Simulation summary

La6Co3Zn [P21/m]
functional: r²SCAN
La 5d electron count per atom (filled states): 2.4
E$_{F}$-referenced center of mass of the occupied La 5d partial DOS: -1.48 eV
La 4f electron count per atom (filled states): 0.2
E$_{F}$-referenced center of mass of the occupied La 4f partial DOS: -1.25 eV
Co 3d electron count per atom (filled states): 7.9
E$_{F}$-referenced center of mass of the occupied Co 3d partial DOS: -1.71 eV

FeAu [P4/mmm]
functional: r²SCAN
average Bader volume per Fe atom: 11.3 Å^3
average Bader volume per Au atom: 18.8 Å^3

YSc$_{2}$Al$_{6}$ [#191]
functional: r²SCAN
G: 71.5 GPa
elastic modulus (E): 168 GPa
Poisson coefficient: 0.17
crystallographic density D$_{x}$: 3.29 g/cc
bulk modulus: 84.2 GPa
A^U: 0.24

CaV$_{3}$Sb$_{4}$ [#69]
functional: r²SCAN
size of the spin moment per vanadium atom with spin-orbit interaction included: 1.73 μ_B